Simulation summary

- Hf$_{2}$N$_{2}$Se [P-3m1]: DFT (PBEsol) static dielectric constant 24
- PtPbBiO$_{6}$ [P312], ε$_{biax}$ = +2.4% in the (0001) plane: DFT (r2SCAN) out-of-plane strain normal to (0001) -3.550 %
- TaMo$_{3}$CN [Cm]: DFT (r2SCAN) room-temperature resistivity 35 uOhm cm
- SrZrAs$_{2}$O$_{8}$ [C2/m]: DFT (PBEsol) elastic Debye temperature θ$_{D}$ 380.8 K
- ordered AlAs$_{0.5}$Sb$_{0.5}$ [R-3m]: PET-OMAD-S (machine-learned potential) second-order elastic constant C$_{44}$ 43.40 GPa, Voigt-Reuss-Hill Poisson ratio ν$_{VRH}$ 0.304, v$_{L}$ (polycrystal) 4.730 km/s, v$_{t}$ (polycrystal) 2.512 km/s, elastic Debye temperature θ$_{D}$ 305.9 K
- Na4Au2PBi [Amm2]: PET-OMat-S (machine-learned potential) mean atomic volume 25 Å^3/atom
- Al$_{3}$NPAs [Imm2]: BLYP electron effective mass m* 0.14 mₑ
- Rb2PdHg2Cl8 [C2/m], +2.25% shear strain between [010] and [001]: hybrid DFT (HSE06) theoretical lowest direct band-gap energy E$_{dir}$ 3.391 eV
- PdMg$_{5}$ [P-62m]: DFT (r2SCAN) ρ$_{ph}$(300 K) in the ab plane 6.769 uOhm cm, ρ$_{c}$ (phonon-limited, 300 K) 6.117 uOhm cm, EPC constant λ 0.266, electron MFP at room temperature 17.35 nm
- antimony(V) oxide [C2/c]: hybrid DFT (HSE06) ΔE$_{f}$ -1.2 eV per atom [experiment: formation enthalpy -971.9 kJ/mol (298 K)]
- Si3GeN4O2 [P1]: DFT (PBEsol) maximum zone-centre phonon frequency ω$_{max}$ of the modelled cell 1046 cm-1, E$_{mix}$ (ref. Si$_{2}$N$_{2}$O and Ge$_{2}$N$_{2}$O, both Cmc21) 1.738 meV/atom
- NaCd2AlS4 [I-42m]: DFT (r2SCAN) electron effective mass m* 0.23 mₑ